First-principles data

r2SCAN gives an O atom (bonded to 2 In and 1 Ga; 2.72 Å from the defect) at interstitial H (charge +1; as a hydroxyl; nearest metals Ga at 2.4 Å, In at 2.6 Å, In at 2.7 Å, In at 3.4 Å and In at 3.6 Å) in amorphous In-Ga mixed oxide with a molar In-to-Ga ratio of 3:1 (remark: not checked against measurements; a learned potential made the glass; without the cell's charged background, about 0.2 eV higher per unit of positive charge; with the core hole its sign may differ) an initial-state O 1s core-level binding energy shift relative to the O average in the defect-free film of 0.17 eV and an initial-state ΔBE(O 1s) vs. the same atom without the defect of 0.12 eV.

r2SCAN+rVV10 predicts that the reaction SiH2Cl* → SiH2* + Cl* (decomposition of an adsorbed fragment; the group's Cl moves to a surface Si atom that is three or more bonds from its site, and its Si atom bonds to a surface Si atom that is two bonds from its site) at the two atoms of one dimer (Si-SiH2Cl and Si-Cl) on otherwise clean Si(001)-(2×1) with one subsurface P atom directly below the reaction site (surface supercell of 2.36 nm²) (remark: this method missed its lab check on barriers; the reference surface relaxed to a lower form) has a barrier height with respect to the start of the path of 0.22 eV and a barrier for the reverse reaction of 1.15 eV.